Calculated properties

Calculations on Rb3AuTe2 (R-3c) with r2SCAN+rVV10 yield a volume of 45.0 Å³/atom.

Calculations on Rb3Ag2CeF9 (P-3m1) with r2SCAN shifted to the HSE06 gap yield a calculated onset above band gap of 0.00 eV, an onset of direct absorption at 10 per μm of 1.95 eV, a direct absorption at 589 nm of 60 per μm and an efficiency of an ideal solar cell 0.5 μm thick by direct absorption of 21.5 %.

With r2SCAN, we obtain for Ir2AuIn4 (R-3m) a reflectance (450 nm) of 56 %, a reflectance (550 nm) of 54 %, a reflectance (633 nm) of 57 % and a reflectance (650 nm) of 58 %.

With r2SCAN + spin-orbit coupling, we obtain for CdTeO4 (P2/c) a valence spin splitting of 0.00 meV, a valence spin splitting coefficient α of 0.00 eV Å, a conduction spin splitting of 0.00 meV and a conduction spin splitting coefficient α of 0.00 eV Å.

Calculations on Ni7GeP2 (I4/mmm) with r2SCAN yield a resistivity times mean free path along worst axis of 26.8 ×10⁻¹⁶ Ω m² and a spin polarisation of current of 28 %.

With HSE06, we obtain for RbSrHoBr6 (P-31c) (remark: 4f levels left out) a calculated band gap of 5.92 eV.

Calculations on Hf2TiNbO (P4/mmm) with r2SCAN yield an elastic constant (C11) of 241 GPa, an elastic constant (C12) of 110 GPa, an elastic constant (C13) of 136 GPa, an elastic constant (C33) of 221 GPa, an elastic constant (C44) of 97.7 GPa and an elastic constant (C66) of 80.6 GPa.

Calculations on Yb2O2S (P-3m1) with r2SCAN yield a mean Bader basin volume (Yb) of 12.8 Å³, a mean Bader basin volume (O) of 13.5 Å³ and a mean Bader basin volume (S) of 25.3 Å³.